First-principles data

Calculations on Ta at the Σ7 (21-30)[0001] symmetric tilt grain boundary in hcp Ru (substituting for Ru, 1.64 solute atoms per nm²) with LAK + Landauer transport (remark: the same calculation in r2SCAN missed its lab check on pure metals' clean boundaries; may not be converged) yield a segregation-induced change in GB specific resistance of 0.068 fΩ m², an area-normalized resistance of 0.647 fΩ m², a mean electron reflection probability of 48.7 % and a Landauer conductance per unit area of 0.7535 ×10¹⁵ S/m².
Calculations on an O atom (bonded to 2 In and 1 Ga; 3.94 Å from the defect) at an O vacancy holding one H (charge -1; as H on metal; the missing O was bonded to 2 In and 2 Zn; nearest metals Zn at 1.8 Å, In at 2.0 Å, Zn at 2.3 Å, In at 2.7 Å and In at 3.7 Å) in amorphous mixed oxide of indium, gallium and zinc in the atomic proportions 5:1:6 with DFT (r2SCAN) (remark: not checked against measurements; a learned potential made the glass; it may ionize in a larger cell; metals trap two of the electrons, and in HSE06 such forms are almost never as stable as charge +1; without the cell's charged background, about 0.2 eV higher per unit of positive charge; with the core hole its sign may differ) yield an initial-state O 1s core-level binding energy shift relative to the O average in the defect-free film of -0.38 eV and an initial-state O 1s core-level shift (CLS) from the same atom's binding energy in the pristine structure of -0.15 eV.
With DFT (r2SCAN), we obtain for an O atom (bonded to 1 In, 1 Ga and 1 Zn; 3.27 Å from the defect) at interstitial H (charge -1; as H on metal; nearest metals Ga at 1.6 Å, In at 2.1 Å, Ga at 2.9 Å, Ga at 3.3 Å and Ga at 3.7 Å) in amorphous mixed oxide of indium, gallium and zinc in the atomic proportions 2:1:1 (remark: not checked against measurements; a learned potential made the glass; usually not the lowest form at this charge; includes a lasting rearrangement of the glass; without the cell's charged background, about 0.2 eV higher per unit of positive charge; with the core hole its sign may differ) an initial-state O 1s core-level binding energy shift relative to the O average in the defect-free film of 0.12 eV and an initial-state O 1s core-level shift (CLS) from the same atom's binding energy in the pristine structure of -0.01 eV.
With r²SCAN+rVV10, we obtain for the etch step (*N)ZrF3 + HF(g) → *NH + ZrF4(g) (HF breaking the last Zr-N back bond; once the site has reacted with 2 HF; Zr in place of the reacting Si atom; the site also has a dative bond to *NH2) on (0001) surface of β-Si<sub>3</sub>N<sub>4</sub> terminated by NH<sub>2</sub> (6.0 nm⁻²) and NH (6.0 nm⁻²) (1.50 nm² cell) (remark: not checked against measurements) a ΔE (separated reactants → separated products) of 0.34 eV, a relative energy of the adsorbed product state (separated reactants = 0) of -1.67 eV and an E<sub>des</sub> of the gaseous product of 2.01 eV.
With harmonic transition-state theory on optB88-vdW//rev-vdW-DF2, we obtain for the reaction Cu(CH3CH(CH2)CH3)* → Cu(CH3C(CH2)CH3)* + H* on Al-terminated θ-CuAl2(001) (remark: the same calculation in rev-vdW-DF2 missed its lab check on barriers; the barrier may be too low, as DFT didn't follow the whole path) a log10 k<sub>f</sub>(200 °C) in s⁻¹ of 5.8, a log10 k<sub>f</sub>(300 °C) in s⁻¹ of 7.1, a log10 k<sub>f</sub>(400 °C) in s⁻¹ of 8.0 and a log10 of the reverse rate constant in s⁻¹ at 300 °C, per site at unit coverages of 7.0.
With DFT (r2SCAN), we obtain for a Ga atom (bonded to 5 O; to 4 O without the defect; 2.42 Å from the defect) at interstitial H (charge -1; as a hydroxyl; nearest metals Ga at 2.2 Å, Zn at 2.4 Å, Ga at 2.4 Å, In at 2.9 Å and Ga at 3.0 Å) in InGaZnO<sub>4</sub> in the amorphous state (remark: not checked against measurements; a learned potential made the glass; metals trap two of the electrons, and in HSE06 such forms are almost never as stable as charge +1; includes a lasting rearrangement of the glass; without the cell's charged background, about 0.2 eV higher per unit of positive charge; with the core hole its sign may differ) an initial-state Ga 1s core-level binding energy shift relative to the Ga average in the defect-free film of -0.18 eV and an initial-state Ga 1s core-level shift (CLS) from the same atom's binding energy in the pristine structure of 0.05 eV.
With hybrid DFT (HSE06), we obtain for interstitial-type H defect near the boundary of non-crystalline Al<sub>2</sub>O<sub>3</sub> on non-crystalline In<sub>3</sub>GaZn<sub>2</sub>O<sub>8</sub> (3.2 Å into the amorphous Al2O3 from interface 1, bonded to 1 O at charge +1, bonded to 2 Al + 1 Zn at charge -1) (remark: one site in one model; one charge is only metastable; its depth differs with its charge; this method missed its lab check; includes rebonding) a mass-weighted atomic displacement on charge capture or emission, ΔQ (+1/-1) of 10.4 amu^½ Å.
Calculations on the reaction [C5H9O2]* + MoO2Cl2 → Cl* + [C5H9O2]MoO2Cl at a full inhibitor layer of pivalic acid (bound by tBuCOOH + OH* → C5H9O2* + H2O; 2.8 per nm²), less one molecule per cell, on amorphous SiO2 with 4.1 OH per nm² (1.45 nm² cell, gas at 10 Pa) with transition-state theory on ωB97M-V//r²SCAN+rVV10 (remark: not checked against measurements; one patch of a glass that a learned potential made; the slab has a lower form; with estimated vibrations) yield a log10 of the rate constant from the adsorbed state in s⁻¹ at 400 °C of 0.1.